Calculated properties

Task: estimate the r²SCAN result for InAlF6 in R-3.
Answer: low-frequency dielectric constant 5.3

Task: estimate the r²SCAN result for SrTiO$_3$ in P2$_1$/m, #11.
Answer: low-frequency dielectric constant 9.9
Measurements on SrTiO3 (Pm-3m) find a static permittivity of 320 (bulk, paraelectric).